DFT results

Task: estimate the r²SCAN+U result for MnMg2SbO6 (P1, no. 1) (300 K).
Answer: cubic anharmonic force as a percentage of the harmonic force at classical thermal displacements 14, percentage contribution of four-phonon processes to the scattering of heat-carrying phonons 4 and percent of lattice heat conduction due to interband phonon tunneling 3

Task: estimate the r²SCAN+U result for MnTiB2O6 (R-3, no. 148) (600 K).
Answer: cubic anharmonic force as a percentage of the harmonic force at classical thermal displacements 19, percentage contribution of four-phonon processes to the scattering of heat-carrying phonons 11 and percent of lattice heat conduction due to interband phonon tunneling 12

Q: What does DFT (r2SCAN) give for V2MnSe2S2 (C2/m, no. 12) (300 K)?
A: The cubic anharmonic force as a percentage of the harmonic force at classical thermal displacements is 17, the percentage contribution of four-phonon processes to the scattering of heat-carrying phonons is 8 and the percent of lattice heat conduction due to interband phonon tunneling is 5.

Task: estimate the DFT (r2SCAN) result for Sn2Cr3Se8 (C2/m, no. 12) (300 K).
Answer: cubic anharmonic force as a percentage of the harmonic force at classical thermal displacements 21, percentage contribution of four-phonon processes to the scattering of heat-carrying phonons 7 and percent of lattice heat conduction due to interband phonon tunneling 5

Task: estimate the r²SCAN+U result for Fe-langasite TaFe3Ba3Si2O14 (300 K).
Answer: cubic anharmonic force as a percentage of the harmonic force at classical thermal displacements 16, percentage contribution of four-phonon processes to the scattering of heat-carrying phonons 9 and percent of lattice heat conduction due to interband phonon tunneling 21

Q: What does r²SCAN+rVV10 give for Bi2Sr3BaO (I4mm, no. 107) (300 K)?
A: The cubic anharmonic force as a percentage of the harmonic force at classical thermal displacements is 17, the percentage contribution of four-phonon processes to the scattering of heat-carrying phonons is 9 and the percent of lattice heat conduction due to interband phonon tunneling is 4.

Task: estimate the DFT (r2SCAN) result for Zn2CdMg2S5 (I-4m2, no. 119) (600 K).
Answer: cubic anharmonic force as a percentage of the harmonic force at classical thermal displacements 30, percentage contribution of four-phonon processes to the scattering of heat-carrying phonons 21 and percent of lattice heat conduction due to interband phonon tunneling 5

Q: What does DFT (r2SCAN) give for Zn2GeO4 (R-3, no. 148) (300 K)?
A: The cubic anharmonic force as a percentage of the harmonic force at classical thermal displacements is 17, the percentage contribution of four-phonon processes to the scattering of heat-carrying phonons is 12 and the percent of lattice heat conduction due to interband phonon tunneling is 12.

Q: What does r²SCAN+rVV10 give for AlInMgSe4 (I-4, no. 82) (600 K)?
A: The cubic anharmonic force as a percentage of the harmonic force at classical thermal displacements is 27, the percentage contribution of four-phonon processes to the scattering of heat-carrying phonons is 16 and the percent of lattice heat conduction due to interband phonon tunneling is 3.

Task: estimate the DFT (r2SCAN) result for Ba2PO3N (Pnma, no. 62) (300 K).
Answer: cubic anharmonic force as a percentage of the harmonic force at classical thermal displacements 15, percentage contribution of four-phonon processes to the scattering of heat-carrying phonons 20 and percent of lattice heat conduction due to interband phonon tunneling 20

Q: What does DFT (r2SCAN) give for InYBaO4 (P2_1/c, no. 14) (300 K)?
A: The cubic anharmonic force as a percentage of the harmonic force at classical thermal displacements is 17, the percentage contribution of four-phonon processes to the scattering of heat-carrying phonons is 6 and the percent of lattice heat conduction due to interband phonon tunneling is 15.

Task: estimate the r²SCAN+rVV10 result for Sr4BaS5 (Immm, no. 71) (300 K).
Answer: cubic anharmonic force as a percentage of the harmonic force at classical thermal displacements 17, percentage contribution of four-phonon processes to the scattering of heat-carrying phonons 7 and percent of lattice heat conduction due to interband phonon tunneling 3

Task: estimate the DFT (r2SCAN) result for Ga5Ac3PbO14 (P321, no. 150) (600 K).
Answer: cubic anharmonic force as a percentage of the harmonic force at classical thermal displacements 23, percentage contribution of four-phonon processes to the scattering of heat-carrying phonons 26 and percent of lattice heat conduction due to interband phonon tunneling 62

Task: estimate the DFT (r2SCAN) result for LiNb3O8 (Cm) (at 300 K).
Answer: cubic anharmonic force as a percentage of the harmonic force at classical thermal displacements 15, percentage contribution of four-phonon processes to the scattering of heat-carrying phonons 13 and percent of lattice heat conduction due to interband phonon tunneling 19

Task: estimate the DFT (r2SCAN) result for PtK2C2 (P-3m1, no. 164) (300 K).
Answer: cubic anharmonic force as a percentage of the harmonic force at classical thermal displacements 17, percentage contribution of four-phonon processes to the scattering of heat-carrying phonons 22 and percent of lattice heat conduction due to interband phonon tunneling 2

Q: What does DFT (r2SCAN) give for Al5W (P6_322, no. 182) (600 K)?
A: The cubic anharmonic force as a percentage of the harmonic force at classical thermal displacements is 19, the percentage contribution of four-phonon processes to the scattering of heat-carrying phonons is 6 and the percent of lattice heat conduction due to interband phonon tunneling is 10.